Simulation summary

triclinic C10H8N4 (P-1, triclinic)
functional: r²SCAN+rVV10
hole mass (at 20° from [11−1]): 3.0 m_e
hole mass (at 17° from [011]): 8.3 m_e